Calculations on a C_O-Zr_Hf pair in HfO2 [Pca21, no. 29] (charge -1, spin 1/2, on the O site with 4 Hf at a mean 2.18 Å, about C1 symmetry, nucleus: O with 4 Hf at 2.12 to 2.27 Å, 2.53 Å from the atom with the most spin) with PBEsol on HSE06 geometries (remark: this charge is never the stable one; the electron may be partly the host's own) yield an isotropic hyperfine parameter a for ¹⁷O of -27.2 MHz, an electron–nuclear dipolar coupling constant T for ¹⁷O (A∥ = A_iso + 2T) of -11.2 MHz, a ¹⁷O NQCC of -1.15 MHz and a Voronoi atomic spin population ρ of 0.074 electrons.
With HSE, we obtain for Ta_Al in alpha-Al2O3 (charge 0, spin 1, about C3 symmetry, nucleus: O with 3 Al at 1.84 to 2.01 Å and 1 Ta at 2.11 Å, 2.11 Å from the atom with the most spin, mean of 3 alike) an isotropic hyperfine parameter a for ¹⁷O of -0.75 MHz, an electron–nuclear dipolar coupling constant T for ¹⁷O (A∥ = A_iso + 2T) of -1.47 MHz, a ¹⁷O NQCC of 2.63 MHz, a quadrupolar asymmetry parameter η_Q of 0.46, a Voronoi atomic spin population ρ of 0.054 electrons and an integrated p spin density inside the atomic PAW sphere of 0.007 electrons.